r²SCAN gives hexagonal Y3La (space group P-6m2) a resistivity times mean free path along worst axis of 25.8 ×10⁻¹⁶ Ω m² and a spin polarisation of current of -7 %.
r²SCAN predicts that TaSiAs (space group P4/nmm) has a resistivity times mean free path along worst axis of 32.8 ×10⁻¹⁶ Ω m².
r2SCAN+rVV10 predicts that rhombohedral ZrSrSb2 (space group R-3m) has a resistivity times mean free path along worst axis of 74.7 ×10⁻¹⁶ Ω m².
r²SCAN gives tetragonal PtRh2Hf (space group P4/mmm) a resistivity times mean free path along worst axis of 9.92 ×10⁻¹⁶ Ω m².